DFT results

compound  system  functional  remark  log10 of the reaction probability per collision from the gas (300 °C, if the layer doesn't block it)
CH<sub>3</sub>CH<sub>2</sub>OH* dissociation to CH<sub>3</sub>CH<sub>2</sub>O* + H* on Br/Mo(110) with 5.3 Br atoms/nm²  supercell area of 1.12 nm²  harmonic transition-state theory on r²SCAN+rVV10//rev-vdW-DF2  the same calculation in rev-vdW-DF2 missed its lab check on clean surfaces' barriers; the layer rearranges into a higher form than its reference, and a lower one may exist; any barrier to entering the layer is left out  -0.2